Computed values

Formula, Case, Functional, Remark, Vertical level above valence band of Ge (charge 0 to -1) [eV], Relaxation energy after the vertical transition (charge 0 to -1) [eV], Vertical level above valence band of Ge (charge -1 to 0) [eV], Relaxation energy after the vertical transition (charge -1 to 0) [eV], Mass-weighted displacement ΔQ between the charge states (0/-1) [amu^½ Å]
Ge3≡Ge• dangling bond near the GeO₂/Ge(111) interface, 1.0 Å into the Ge from interface 1, DFT-HSE06, one site in one model; this method failed its lab check on Si and SiC, 0.56, 0.43, -0.28, 0.41, 5.2